Computed values

trigonal InCuAg₄(112̄0) slab (P3m1), 8.8 Å thick layer | MACE-MPA-0 (machine-learned potential) | surface energy 0.53 J/m²
PtAu3 (Pmmm), (110) surface, 4.6 Å film | r²SCAN | surface energy 1.11 J/m²